Simulation summary

When a (110) film of Sr3Pd2Ge4 (about 8 Å thick (on the ordered crystal's own axes), with Cu for the outermost Pd) is calculated with r2SCAN, the density of states within about 0.2 eV of the Fermi level is 0.539 states/eV per atom.
We ran r2SCAN on a (110)-oriented orthorhombic MoReS2Te2 surface (No. 44) (5.0 Å slab) and found that its density of states within about 0.2 eV of the Fermi level is 0.356 states/eV per atom.
When a (110)-oriented cubic Sc2RuCo surface (No. 225) (6.6 Å slab) is calculated with HSE12s, the density of states within about 0.2 eV of the Fermi level is 0.674 states/eV per atom.
When a (110)-oriented tetragonal Sc2SbTe surface (No. 123) (8.7 Å slab) is calculated with HSE06 (remark: doubtful), the density of states within about 0.2 eV of the Fermi level is 0.373 states/eV per atom.
When the (10-10) surface of MgHf2Ni4Al (P-3m1) (3.6 Å film) is calculated with N12, the density of states within about 0.2 eV of the Fermi level is 0.869 states/eV per atom.
We ran HSE06 on a (110)-oriented tetragonal Sc5PdGa4 surface (No. 123) (4.7 Å slab) and found that its density of states within about 0.2 eV of the Fermi level is 0.863 states/eV per atom.
We ran HSE06 on HfNb2CN2 (I4mm) and found that its density of states within about 0.2 eV of the Fermi level is 0.233 states/eV per atom.
When a (110)-oriented cubic CaMgAgGa surface (No. 216) (4.9 Å slab) is calculated with r2SCAN, the density of states within about 0.2 eV of the Fermi level is 0.422 states/eV per atom.
We ran PBEsol+SOC on RuNi2Cu (P-6m2) and found that its density of states within about 0.2 eV of the Fermi level is 1.050 states/eV per atom.
We ran r2SCAN on a (100)-oriented tetragonal Rh4Zn3Sb surface (No. 139) (8.6 Å slab) and found that its density of states within about 0.2 eV of the Fermi level is 0.452 states/eV per atom.
We ran rVV10 on a sheet of MoSn4S10 (C2/m) (1 layer) and found that its density of states within about 0.2 eV of the Fermi level is 0.275 states/eV per atom, its spin polarisation near the Fermi level is 27.48 % and its largest spin moment on one atom is 0.548 μB.
We ran r2SCAN on a (10-10)-oriented trigonal PdAuIn2 surface (No. 164) (14.5 Å slab) and found that its density of states within about 0.2 eV of the Fermi level is 0.375 states/eV per atom.
We ran r2SCAN on a (010)-oriented orthorhombic Au8Ag3Al2 surface (No. 65) (22.4 Å slab) and found that its density of states within about 0.2 eV of the Fermi level is 0.294 states/eV per atom.
We ran rMS-RPBEl on the (100) surface of CrIr (Pmma) (12.5 Å film) and found that its density of states within about 0.2 eV of the Fermi level is 0.843 states/eV per atom.
We ran BEEF-vdW on the (11-20) surface of Au4In3Sb3 (P3m1) (9.1 Å film) and found that its density of states within about 0.2 eV of the Fermi level is 0.408 states/eV per atom.
We ran HISS on a (100)-oriented tetragonal La2Y2Ge2O surface (No. 139) (9.1 Å slab) and found that its density of states within about 0.2 eV of the Fermi level is 0.693 states/eV per atom.
We ran r2SCAN on the (10-10) surface of SrAu6Ge (R-3m) (9.9 Å film) and found that its density of states within about 0.2 eV of the Fermi level is 0.316 states/eV per atom.
We ran PBEsol on monoclinic Y3CoTe (No. 11) and found that its density of states within about 0.2 eV of the Fermi level is 0.815 states/eV per atom.
When a (100)-oriented CrB-type ScGa surface (15.8 Å slab) is calculated with OFR2, the density of states within about 0.2 eV of the Fermi level is 0.905 states/eV per atom.
When a film with its surfaces parallel to the (11-20) planes of Co2NiSi3 (thickness ≈ 8 Å, indexed as {110} in the underlying cubic cell, Ir substituted for the outermost Co) is calculated with PBEsol, the density of states within about 0.2 eV of the Fermi level is 0.515 states/eV per atom.
We ran HSE12 on orthorhombic MgLa3Al (No. 63) and found that its density of states within about 0.2 eV of the Fermi level is 0.637 states/eV per atom.
We ran LDA on a (110)-oriented tetragonal Fe2Pd3Au surface (No. 123) (5.8 Å slab) (remark: doubtful) and found that its density of states within about 0.2 eV of the Fermi level is 0.848 states/eV per atom and its spin polarisation near the Fermi level is -56.01 %.
When a film with its surfaces parallel to the (0001) planes of Cr2Mn (thickness ≈ 12 Å, indexed as {111} in the underlying cubic cell, V substituted for the outermost Cr) is calculated with HSE06, the density of states within about 0.2 eV of the Fermi level is 0.564 states/eV per atom.
When the (001) surface of NbCrTe5 (P21/m) (20.1 Å film) is calculated with HISS, the density of states within about 0.2 eV of the Fermi level is 0.146 states/eV per atom, the spin polarisation near the Fermi level is 10.37 % and the largest spin moment on one atom is 3.343 μB.